Simulation summary

crystal & symmetry & case & method & remark & result \\
\hline
Si(NH2)2(OH)-NHSiH3 + N(CH3)4⁺/OH⁻ reaction in water (Si–N cleavage, silicon nitride cluster model) & - & explicit solvation by 3 extra waters, 1 molar etchant in preassociated form, associative channel, distinct from the lowest channel identified & LC-ωPBE-D3(BJ)/SMD//B3LYP-D4 & this method missed its lab check; ωB97M-V's Si-N barriers are far below those from measured etch rates & Gibbs energy barrier at 25 °C (largest rise from the reactants or any minimum reached first) 64.0 kJ/mol \\
Mo thermal ALD on Mo(321) (precursor: Mo(C5H5)2H2, reactant: O3) & - & doses: 10 Pa for 2 s then 100 Pa for 10 s, with 5 s purges & a mean-field microkinetic model on rev-vdW-DF2 (worse than guessing on published processes) & this model missed its lab check; every site acts as a step edge in the model; the precursor already loosens a ligand as it lands; the model has no sink for the precursor's carbon, so any that stays limits growth; no sign that the precursor is stable; saturation is unsure, as dense layers rebuild the surface; rests on which adsorbates are assumed to crowd each other; the precursor may go on decomposing, so the real window may end far lower; the film may be impure; by-products leave only because the model's crowding weakens their binding & highest temperature of the ALD window (scanned from 50 to 400 °C) 400 °C \\
Si0.5Ge0.5(100)-(2×1), with one Cl on each dimer atom & - & etch step (*Ge)2GeCl2 + HCl(g) → (*Ge)GeCl3 + *GeH (HCl breaking the Ge-Ge back bond; once the site has reacted with 1 Cl2), at a site where one Ge atom starts bonded to Cl at 2.14, Cl at 2.25, Ge at 2.43, Ge at 2.53 Å, 1.22 nm² cell & r2SCAN+rVV10 & includes the strain of a crowded layer; one random arrangement of the alloy & length of the new Ge-Cl bond in the product 2.15 Å; length of the new Ge-H bond in the product 1.53 Å \\
wurtzite GaN with Li on 8.33% of the cation sites and P on 8.33% of the cation sites & - & stress-free, one quasi-random Ga40Li4P4N48 cell, single domain & r2SCAN meta-GGA & not checked against measurements & elastic constant C11 313 GPa; elastic constant C12 114 GPa; elastic constant C13 86 GPa; elastic constant C33 314 GPa; elastic constant C44 85 GPa \\
adsorbate-free CoSi2(111) cut to expose an intact Si-Co-Si sandwich layer & - & Cl atom (bonded to Al, and to Si of the surface) of intact adsorbed AlMe2Cl, surface coverage 0.91 nm⁻² & r2SCAN on r2SCAN+rVV10 geometries & at best metastable, as a reacted form is lower & Bader charge of Cl (ground state) -0.79 e; Bader charge of Cl (with the core hole, counting its charge) -0.12 e; adsorbate's gain of Bader electrons with the core hole (which overstates the charge transfer) 0.41 \\
Ca and Ta co-doped wurtzite GaN (16.7% and 8.33% of cation sites, respectively) & - & fully relaxed, single Ga36Ca8Ta4N48 SQS & DFT-LDA & not checked against measurements & lattice constant a 3.273 Å; lattice constant c 5.231 Å \\
amorphous indium gallium zinc oxide with an atomic ratio of In:Ga:Zn = 2:3:1 & - & In atom (bonded to 5 O at 2.08 to 2.22 Å), quenched structure 1, no defects & r2SCAN with semicore states & such values missed their lab check, which had only other elements; a learned potential made the glass & quadrupole coupling C_Q of ¹¹⁵In 216 MHz \\
dissociative ionization of gas-phase LaCl3(NH3) by electron impact to give LaCl2(NH3)⁺ + Cl + 2e⁻ & - & - & r2SCAN-D4//ωB97X-D3(BJ) & not checked against measurements & thermochemical threshold energy at 0 K 10.70 eV \\
silicon vacancy near the interface between SiO2 and Si(001) in model 3 & - & site with 4 bonded Si neighbours, 2.0 Å into Si from interface 2 & HSE06 hybrid DFT & one site in one model; one charge is only metastable; a nearby site is lower; a lower state of another sort isn't counted; this method missed its lab check & vertical level above valence band of Si (charge +2 to +1) -0.12 eV; relaxation energy after the vertical transition (charge +2 to +1) 0.13 eV; mass-weighted displacement ΔQ between the charge states (+2/+1) 2.0 amu^½ Å \\
clean c-TaN(100) substrate, distorted, after SO2 adsorption & - & molecular adsorbate, areal density 0.65 nm⁻² & rev-vdW-DF2 & the same calculation in r2SCAN+rVV10 missed its lab check; distant slab atoms move, so it may depend on the cell's size; the thin slab distorts; the surface is metastable, as it has a lower form & adsorption energy (negative if bound) -3.46 eV \\
adsorbate-free Si(100) with buckled Si-Si dimers in a p(2×2) arrangement & - & Cl atom (bonded to Ta; Cl-Ta 2.30 Å) of intact adsorbed TaCl5, surface coverage 0.85 nm⁻² & r2SCAN ΔSCF on r2SCAN+rVV10 geometries & not checked against measurements; partly dissociated, with a bond stretched by over 18%; at best metastable, as a reacted form is lower; less sure, as electrons probably drifted into a level that the hole pulls down; a charge-transfer final state, so the main line may lie higher & core-level Cl 2p3/2 binding-energy shift (relative to Cl bonded to Ta in gaseous TaCl5, 2.27 Å from its heavy neighbour) -2.06 eV; final-state (screening) part of the Cl 2p3/2 shift (relative to Cl bonded to Ta in gaseous TaCl5, 2.27 Å from its heavy neighbour) -2.01 eV \\
wurtzite GaN with Zn on 16.7% of the cation sites and Si on 16.7% of the cation sites & - & (0001) film at -2% biaxial strain, one quasi-random Ga32Zn8Si8N48 cell & r2SCAN+rVV10 & this method missed its lab check & optical permittivity perpendicular to c 5.19; optical permittivity along c 5.52 \\
MoP & P-6m2 & free-standing 1.18 nm diameter [0001] nanowire, 24 atoms per repeat, as Mo12P12 & r2SCAN meta-GGA & - & share of the bulk's bonds lost in the ideal cut (bonds of up to 2.94 Å) 17 %; share of undercoordinated atoms in the ideal cut 50 % \\
bare tungsten(110) & - & reaction [C2H6N]* + Hf(OtBu)4 → OtBu* + [C2H6N]Hf(OtBu)3 (Hf(OtBu)4 = tetrakis(tert-butoxo)hafnium) at a full inhibitor layer of bis(dimethylamino)dimethylsilane (bound by SiMe2(NMe2)2 → SiC4H12N* + C2H6N*; 1.3 per nm²), 1.48 nm² surface unit cell, gas-phase pressure of 10 Pa & transition-state theory on r2SCAN+rVV10 & not checked against measurements; from a constrained structure, not a true saddle; with estimated vibrations & log10 of the prefactor of the reaction from the adsorbed state in s⁻¹ (250 °C) 9.7; log10 of the rate constant of the reaction from the adsorbed state in s⁻¹ (250 °C) -31.1 \\
bare alpha-Al2O3 (0001) & - & N atom (bonded to 2 C and Hf, and to Al of the surface; one of 3 alike) of intact adsorbed Hf(NEtMe)4, surface coverage 0.73 nm⁻² & r2SCAN+rVV10 & - & shortest bond length N-C 1.48 Å; longest bond length N-C 1.51 Å; bond length N-Hf 2.30 Å; bond length N-Al (to the surface) 1.89 Å; height above the adsorbate-free surface's top heavy atom 2.2 Å \\
hydroxylated hexagonal La2O3(0001), with 10.0 OH per nm² & - & (dimethylamino)trimethylsilane adsorbed, 1.20 nm² cell & transition-state theory on ωB97M-V//r2SCAN+rVV10 & not checked against measurements; the slab has a lower form; the surface has many forms, and lower ones may exist & Arrhenius activation energy of molecular desorption (250 °C) 0.68 eV; log10 of the rate constant of molecular desorption in s⁻¹ (150 °C) 9.9; log10 of the rate constant of molecular desorption in s⁻¹ (250 °C) 11.5; log10 of the rate constant of molecular desorption in s⁻¹ (350 °C) 12.5 \\